Calculated properties

Si32C16O48H32 supercell representing OSG (SiCOH) with one CH2 bridge per three oxygen bridges, reaction Si-O + H2O → Si-OH + H-O of one molecule with one Si-O bond, for one 1.62 Å Si–O bond selected for low product energy, attacked Si coordinated by 4 O, leaving O by 2 Si, Si–O–Si angle 162° by r2SCAN+rVV10 (remark: the glass is a bond-switching model) → ZPVE contribution to the reactant-complex energy (w.r.t. the infinitely separated molecule and glass) 0.09 eV, change in zero-point energy from the isolated gas molecule and empty glass to the transition state 0.00 eV, change in zero-point energy on reaction (from the free molecule and the empty glass) 0.11 eV
an adlayer of PtCp on Si-terminated PtSi(011) (axes b < a < c), 1.58 nm² cell by optB88-vdW//rev-vdW-DF2 (remark: not checked against measurements) → E_f per adsorbate at 0.6 nm⁻² (average, referenced to Pt(s), CH4(g) and H2(g)) 5.12 eV, E_f per adsorbate at 1.9 nm⁻² (average, referenced to Pt(s), CH4(g) and H2(g)) 4.95 eV, E_f per adsorbate at 2.5 nm⁻² (average, referenced to Pt(s), CH4(g) and H2(g)) 5.02 eV, E_f per adsorbate at 3.2 nm⁻² (average, referenced to Pt(s), CH4(g) and H2(g)) 5.06 eV, E_f per adsorbate at 5.1 nm⁻² (average, referenced to Pt(s), CH4(g) and H2(g)) 5.49 eV
[Mn(NH3)6]³⁺ complex in water, quintet complex with an octahedral structure by B3LYP-D4/C-PCM with no outer waters → shortest bond length from Mn to ammonia 2.052 Å, longest bond length from Mn to ammonia 2.290 Å
a Si dangling bond (backed by three O) near the interface of nitrided SiO2 on Si(110), 6.1 Å into the amorphous SiO2 from interface 1 by HSE (remark: one site in one model) → net spin moment, q = +1 0.00 μ_B, nearest-neighbor distance of the Si atom, to O, charge state +1 1.542 Å, IAO charge on the silicon atom (q = +1) 1.92 e
amorphous InGaZnO4 (cooled at 3 K/ps), Zn atom (neighbours O at 1.91, 1.94, 1.95 and 2.12 Å; H at 1.82 Å; nearest metal In at 3.22 Å; 1.82 Å from the defect) at interstitial H (charge 0; as H on metal; nearest metals Zn at 1.8 Å, Ga at 2.7 Å, Zn at 2.8 Å, Ga at 3.1 Å and Ga at 3.2 Å) by LAK on r2SCAN geometries (remark: a learned potential made the glass; the isotropic part lacks core polarization; this form is never the stable one in HSE06) → isotropic ⁶⁷Zn hyperfine coupling constant -63.6 MHz, principal ⁶⁷Zn hyperfine coupling constant of smallest magnitude -42.5 MHz, ⁶⁷Zn hyperfine principal value (intermediate in magnitude) -68.7 MHz, principal ⁶⁷Zn HFCC (largest in magnitude) -79.7 MHz
non-crystalline Al2O3 with 7.2 surface OH groups per square nanometer, reaction O-H* + Si(nPr)Cl3 → O-Si(nPr)Cl2* + HCl (Si(nPr)Cl3 = trichloro(propyl)silane), at a gas pressure of 10 Pa, in a 1.11 nm² simulation cell by transition-state theory on HSE06-D3(BJ)//r2SCAN+rVV10 (remark: not checked against measurements; one patch of a glass that a learned potential made; other bonds change too; the slab has a lower form) → E_a for desorption of the gaseous product (Arrhenius, 250 °C) 0.42 eV, decadic logarithm of the rate constant for release of the gaseous product from the surface in s⁻¹ at 250 °C 11.1
Ge3≡Ge• dangling bond near the GeO2/Ge(001) interface, 0.9 Å into the Ge from interface 1, total charge 0, reaction: Ge-H + H′2 → Ge-H′ + HH′ by r²SCAN (remark: one path at one site in one model; not checked against measurements) → activation energy of the forward reaction 2.88 eV, activation energy for the reverse reaction, E_a,r 2.90 eV, E_FS − E_IS -0.03 eV
non-crystalline SiO2 with 4.1 surface OH groups per square nanometer, reaction BuNH2 → C4H10N* + H* (by N-H scission, opening one of the surface's Si-O bonds; BuNH2 = butylamine), lateral cell area: 1.45 nm² by HSE06-D3(BJ)//r2SCAN+rVV10 (remark: r2SCAN+rVV10 missed its lab check on barriers; one patch of a glass that a learned potential made; the slab has a lower form) → activation barrier relative to the adsorbed state 1.58 eV, apparent barrier (transition state vs. separated reactants) 0.23 eV